Relaxed structures from a DFT study of Mn on Ga's site in GaAl3P4 (P-43m)

They can include metastable forms and reference structures, such as a clean host or a free molecule. Learned potentials proposed many of the starting structures, and made any amorphous part.

A periodic cell (Al18Ga5MnP24, charge -1, atomic moments summing to 4.6 μB), relaxed in DD-RSH-CAM with forces of up to 0.14 eV/Å left:
48
Lattice="-5.4726 -5.4726 5.4726 -5.4726 5.4726 5.4726 -5.4726 0 -10.9453" pbc="T T T"
P -6.837 1.354 -6.858
P -9.573 -1.376 -6.835
Al -8.197 -2.732 -5.451
Ga -10.943 0 -5.472
Ga -5.468 -0.003 -5.488
Al -8.206 2.726 -5.501
P -12.305 -1.378 -4.107
P -6.824 -1.362 -4.097
P -9.566 1.374 -4.098
P -12.336 4.066 -4.078
P -9.513 -4.044 -4.045
Al -2.753 0.011 -2.759
Al -10.922 -2.735 -2.731
Al -5.467 -2.736 -2.727
Al -13.673 -0.034 -2.729
Al -8.206 0.001 -2.739
Al -10.967 2.73 -2.738
P -6.838 -4.1 -1.355
P -9.57 -1.359 -1.36
P -4.081 -1.387 -1.374
P -12.315 1.357 -1.357
P -6.839 1.373 -1.376
P -9.564 4.086 -1.379
Al -8.206 -2.728 0.001
Ga -10.948 -0.007 0.012
Ga -5.46 -0.005 -0.013
Al -8.205 2.735 0.002
P -9.587 -4.099 1.349
P -12.328 -1.383 1.378
P -6.84 -1.35 1.354
P -9.57 1.372 1.379
P -4.089 1.352 1.357
P -6.845 4.084 1.383
Al -10.945 -2.734 2.73
Al -5.477 -2.716 2.716
Al -13.679 0.016 2.741
Al -8.203 0.003 2.743
Al -2.728 -0.038 2.728
Al -5.437 2.722 2.735
P -6.951 -3.991 3.986
P -9.592 -1.355 4.099
P -6.843 1.376 4.101
P -4.064 4.057 4.064
Mn -5.515 -5.358 5.397
Al -8.225 -2.717 5.46
Ga -10.953 -0.002 5.484
Al -8.202 2.726 5.509
P -9.577 1.351 6.857

A periodic cell (Al18Ga5MnP24, charge +4), relaxed in DD-RSH-CAM with forces of up to 0.11 eV/Å left:
48
Lattice="-5.4726 -5.4726 5.4726 -5.4726 5.4726 5.4726 -5.4726 0 -10.9453" pbc="T T T"
P -6.881 1.409 -6.839
Al -8.169 -2.697 -5.551
Ga -5.48 -0.004 -5.465
Mn -10.914 -5.348 -5.367
Al -8.244 2.752 -5.432
P -9.559 -4.132 -4.152
P -6.848 -1.381 -4.098
P -9.563 1.349 -4.111
P -4.086 1.362 -4.084
Al -10.873 2.73 -2.769
Al -11.01 -2.737 -2.741
Al -8.22 -0.028 -2.74
Al -2.737 -0.04 -2.738
Al -5.462 2.713 -2.729
P -6.845 -4.103 -1.381
P -9.578 -1.407 -1.394
P -4.112 -1.362 -1.368
P -12.31 1.413 -1.418
P -6.867 1.37 -1.384
P -9.583 4.124 -1.379
Al -8.216 -2.768 -0.004
Ga -10.943 -0.011 -0.014
Ga -5.489 -0.004 0.003
Al -8.219 2.729 -0.004
P -12.296 -1.379 1.365
P -6.854 -1.4 1.373
P -9.566 1.368 1.369
P -4.126 1.426 1.391
P -6.846 4.121 1.356
Al -5.426 -2.746 2.72
Al -8.217 -0.039 2.727
Al -2.736 0.028 2.707
Al -10.954 2.718 2.727
Al -13.633 -0.05 2.753
Al -5.538 2.756 2.763
P -9.55 -1.402 4.108
P -4.09 -1.354 4.07
P -6.849 1.345 4.084
P -6.736 -4.191 4.167
Al -8.202 2.714 5.396
Al -8.194 -2.754 5.51
Ga -10.937 -0.01 5.462
Ga -5.471 -0.002 5.468
P -6.766 4.181 6.727
P -9.546 1.404 6.83
P -6.866 -1.351 6.851
Al -8.233 0.006 8.221
P -9.698 -1.235 9.694

A periodic cell (Al18Ga5MnP24, charge +4, atomic moments summing to 4.2 μB), relaxed in DD-RSH-CAM:
48
Lattice="-5.4726 -5.4726 5.4726 -5.4726 5.4726 5.4726 -5.4726 0 -10.9453" pbc="T T T"
P -6.849 1.38 -6.845
Al -8.157 -2.698 -5.537
Ga -5.465 -0.003 -5.485
Mn -10.895 -5.35 -5.384
Al -8.206 2.719 -5.449
P -6.83 -1.363 -4.096
P -9.573 1.368 -4.112
P -9.415 -3.965 -3.96
Al -2.756 -0.05 -2.767
Al -8.217 -0.018 -2.774
Al -5.457 2.72 -2.755
Al -10.991 -2.698 -2.712
Al -10.894 2.717 -2.735
P -6.83 -4.091 -1.365
P -9.569 -1.358 -1.36
P -4.125 -1.369 -1.379
P -12.312 1.375 -1.394
P -6.874 1.356 -1.367
P -9.577 4.1 -1.364
Al -8.202 -2.75 -0.025
Ga -10.944 -0.001 0.002
Ga -5.466 -0.003 -0.007
Al -8.215 2.724 -0.007
P -9.577 -4.099 1.369
P -12.315 -1.385 1.372
P -6.87 -1.386 1.374
P -9.578 1.367 1.379
P -4.117 1.384 1.378
P -6.855 4.1 1.353
Al -5.416 -2.72 2.706
Al -8.211 -0.023 2.731
Al -2.76 0.027 2.746
Al -10.946 2.724 2.723
Al -5.533 2.72 2.72
Al -13.63 -0.058 2.779
P -6.916 -4.036 4.016
P -9.595 -1.381 4.101
P -4.098 -1.359 4.097
P -6.855 1.354 4.091
Al -8.223 2.717 5.41
Al -8.232 -2.723 5.499
Ga -10.947 -0.004 5.471
Ga -5.472 -0.003 5.467
P -6.846 -1.369 6.829
P -9.562 1.378 6.833
P -6.908 4.042 6.89
Al -8.189 0.014 8.176
P -9.543 -1.407 9.524

A periodic cell (Al18Ga5MnP24, atomic moments summing to 3.8 μB), relaxed in HSE06 with forces of up to 0.12 eV/Å left:
48
Lattice="-5.4726 -5.4726 5.4726 -5.4726 5.4726 5.4726 -5.4726 0 -10.9453" pbc="T T T"
P -6.886 -1.333 -9.517
P -6.856 1.369 -6.839
Al -8.216 -2.767 -5.476
Ga -5.484 -0.003 -5.485
Al -8.202 2.769 -5.482
P -6.857 -1.376 -4.114
P -9.576 1.397 -4.118
P -9.537 -4.146 -4.047
Al -13.632 -0.004 -2.777
Al -8.22 0.007 -2.755
Al -2.775 -0.008 -2.784
Al -10.945 -2.758 -2.738
Al -5.475 -2.734 -2.744
Al -5.474 2.735 -2.737
Al -10.935 2.762 -2.737
P -9.577 -1.368 -1.381
P -4.115 -1.362 -1.381
P -14.992 -1.338 -1.418
P -12.303 1.373 -1.383
P -6.85 1.363 -1.377
P -9.564 4.104 -1.363
Al -8.21 -2.734 -0.01
Ga -10.937 0.006 -0.001
Ga -5.487 -0.003 0.001
Mn -0.005 0.001 -0.005
Al -8.204 2.733 0.001
P -9.595 -4.093 1.346
P -12.303 -1.362 1.375
P -6.851 -1.377 1.38
P -9.569 1.37 1.373
P -4.118 1.371 1.369
P -6.84 4.111 1.355
Al -5.48 -2.763 2.734
Al -8.196 0.016 2.747
Al -5.464 2.771 2.732
Al -13.636 -0.007 2.778
Al -2.785 0.01 2.771
P -6.902 -4.134 4.05
P -9.56 -1.375 4.096
P -4.125 -1.394 4.118
P -12.284 1.374 4.125
P -6.83 1.401 4.108
Al -8.209 -2.757 5.462
Ga -10.914 0.001 5.478
Ga -5.469 0.008 5.468
Al -8.203 2.774 5.467
P -6.816 -1.391 6.813
P -9.548 1.378 6.84

A periodic cell (Al18Ga5MnP24, charge +2, atomic moments summing to 2.3 μB), relaxed in r2SCAN:
48
Lattice="-5.4726 -5.4726 5.4726 -5.4726 5.4726 5.4726 -5.4726 0 -10.9453" pbc="T T T"
P -9.562 -1.357 -6.853
P -6.848 1.38 -6.823
Al -8.19 -2.726 -5.517
Ga -5.474 -0.006 -5.454
Al -8.21 2.744 -5.429
P -9.611 -4.148 -4.148
P -6.855 -1.383 -4.105
P -9.572 1.358 -4.105
Al -10.987 -2.731 -2.735
Al -8.198 -0.004 -2.732
Al -2.749 -0.039 -2.747
Al -10.887 2.749 -2.741
Al -5.465 2.728 -2.737
P -6.852 -4.103 -1.38
P -9.569 -1.389 -1.393
P -4.126 -1.362 -1.367
P -12.294 1.385 -1.388
P -6.833 1.369 -1.369
P -9.573 4.118 -1.353
Al -8.209 -2.743 -0.005
Ga -10.924 -0.006 -0.017
Ga -5.494 -0.007 0.012
Al -8.203 2.727 -0.004
P -1.333 -1.321 1.324
P -6.839 4.122 1.348
P -9.563 -4.103 1.374
P -12.292 -1.362 1.36
P -6.847 -1.392 1.385
P -9.577 1.372 1.361
P -4.122 1.386 1.382
Al -5.428 -2.729 2.726
Al -13.664 -0.04 2.741
Al -8.215 -0.004 2.723
Al -2.74 0.049 2.74
Al -10.951 2.726 2.728
Al -5.53 2.747 2.733
P -6.802 -4.147 4.14
P -9.554 -1.387 4.095
P -6.845 1.357 4.102
Ga -10.935 -0.009 5.442
Al -8.21 2.743 5.422
Mn -5.476 -5.46 5.475
Al -8.218 -2.728 5.512
Ga -5.469 0.005 5.469
P -6.851 -1.352 6.848
P -9.571 1.377 6.821
Al -8.201 0.049 8.198
P -9.621 -1.313 9.62

A periodic cell (Al18Ga5MnP24, atomic moments summing to 4.1 μB), relaxed in DD-RSH-CAM with forces of up to 0.10 eV/Å left:
48
Lattice="-5.4726 -5.4726 5.4726 -5.4726 5.4726 5.4726 -5.4726 0 -10.9453" pbc="T T T"
P -6.843 1.369 -6.855
P -9.583 -1.394 -6.833
Al -8.178 -2.729 -5.472
Ga -5.471 0.002 -5.485
Al -8.212 2.755 -5.508
Mn -10.896 -5.352 -5.392
P -12.296 -1.393 -4.116
P -6.828 -1.36 -4.108
P -9.569 1.384 -4.122
P -9.462 -4.018 -3.986
Al -13.657 -0.032 -2.753
Al -8.211 0.005 -2.755
Al -2.772 -0.033 -2.782
Al -10.93 2.749 -2.755
Al -10.925 -2.72 -2.713
Al -5.472 2.732 -2.749
P -4.116 -1.383 -1.389
P -9.565 -1.348 -1.362
P -12.313 1.372 -1.391
P -6.844 1.365 -1.386
P -9.564 4.099 -1.381
Al -8.206 -2.734 -0.01
Ga -10.945 0.004 0.003
Ga -5.479 -0.009 -0.007
Al -8.211 2.723 -0.015
P -9.574 -4.098 1.351
P -12.319 -1.378 1.367
P -6.845 -1.387 1.38
P -1.468 -1.388 1.408
P -9.568 1.369 1.373
P -4.121 1.364 1.366
P -6.849 4.086 1.355
Al -5.457 -2.763 2.732
Al -8.205 -0.002 2.737
Al -10.95 2.727 2.726
Al -5.463 2.752 2.731
Al -13.638 0 2.764
Al -2.777 0.011 2.757
P -6.949 -4.091 4.041
P -9.579 -1.371 4.095
P -12.295 1.373 4.119
P -6.837 1.374 4.09
Al -8.225 2.727 5.441
Al -8.235 -2.733 5.48
Ga -10.944 0.001 5.478
Ga -5.473 -0.003 5.47
P -9.552 1.356 6.847
P -9.556 -1.367 9.533

A periodic cell (Al18Ga5MnP24, charge +2, atomic moments summing to 3.1 μB), relaxed in DD-RSH-CAM with forces of up to 0.27 eV/Å left:
48
Lattice="-5.4726 -5.4726 5.4726 -5.4726 5.4726 5.4726 -5.4726 0 -10.9453" pbc="T T T"
Al -8.223 0.033 -8.186
P -9.561 -1.377 -6.845
P -6.84 1.369 -6.834
Al -8.163 -2.71 -5.506
Ga -10.936 -0.002 -5.476
Ga -5.465 -0.01 -5.466
Al -8.188 2.716 -5.422
P -12.31 -1.373 -4.102
P -6.838 -1.376 -4.089
P -9.563 1.353 -4.097
P -12.358 4.056 -4.057
P -9.498 -4.044 -4.033
Al -13.646 0.037 -2.76
Al -2.786 -0.048 -2.786
Al -10.975 -2.713 -2.705
Al -8.199 -0.01 -2.73
Al -10.879 2.728 -2.725
Al -5.475 2.723 -2.726
P -6.837 -4.094 -1.365
P -14.983 -1.43 -1.427
P -9.56 -1.376 -1.369
P -4.112 -1.38 -1.375
P -12.303 1.38 -1.384
P -6.844 1.365 -1.369
P -9.559 4.1 -1.358
Al -8.206 -2.745 -0.002
Ga -10.941 -0.004 0.001
Ga -5.479 -0.007 -0.007
Al -8.204 2.719 0.003
P -9.584 -4.088 1.361
P -12.301 -1.377 1.377
P -6.858 -1.371 1.37
P -9.568 1.365 1.371
P -4.108 1.369 1.382
P -6.845 4.102 1.361
Al -5.426 -2.695 2.694
Al -8.214 -0.005 2.736
Al -10.942 2.718 2.728
Al -5.528 2.719 2.722
Al -13.643 -0.042 2.768
P -6.978 -3.982 3.974
P -9.581 -1.368 4.091
P -6.844 1.353 4.103
Mn -5.514 -5.363 5.39
Al -8.215 2.723 5.425
Al -8.26 -2.691 5.516
Ga -10.942 -0.003 5.468
P -9.564 1.374 6.842

A periodic cell (Al18Ga5MnP24, charge +2, atomic moments summing to 2.4 μB), relaxed in r2SCAN:
48
Lattice="-5.4726 -5.4726 5.4726 -5.4726 5.4726 5.4726 -5.4726 0 -10.9453" pbc="T T T"
Al -8.222 0.047 -8.189
P -6.846 1.383 -6.826
Al -8.185 -2.718 -5.521
Ga -5.474 -0.008 -5.458
Al -8.204 2.74 -5.424
P -9.602 -4.135 -4.142
P -6.853 -1.38 -4.102
P -9.573 1.359 -4.104
Al -2.754 -0.036 -2.754
Al -10.983 -2.722 -2.726
Al -8.199 -0.003 -2.733
Al -10.892 2.741 -2.736
Al -5.467 2.725 -2.731
P -6.848 -4.099 -1.387
P -9.558 -1.389 -1.385
P -4.119 -1.364 -1.372
P -12.296 1.379 -1.382
P -6.838 1.367 -1.366
P -9.575 4.113 -1.361
P -15.078 -1.319 -1.337
Al -8.205 -2.751 0
Ga -10.919 -0.008 -0.013
Ga -5.483 -0.001 0.007
Al -8.206 2.73 -0.005
P -1.347 -1.327 1.334
P -9.572 -4.102 1.373
P -12.289 -1.364 1.364
P -6.846 -1.383 1.375
P -9.57 1.37 1.362
P -4.112 1.385 1.386
P -6.841 4.115 1.354
Al -5.434 -2.724 2.716
Al -13.66 -0.041 2.744
Al -8.216 -0.01 2.723
Al -10.945 2.728 2.723
Al -5.527 2.741 2.731
P -6.809 -4.139 4.135
P -9.565 -1.38 4.096
P -4.103 -1.364 4.097
P -6.851 1.358 4.095
Ga -10.944 -0.007 5.447
Al -8.216 2.735 5.421
Mn -5.472 -5.461 5.474
Al -8.227 -2.721 5.509
Ga -5.476 0.011 5.468
P -6.847 -1.36 6.845
P -9.575 1.376 6.824
Al -8.191 0.052 8.187
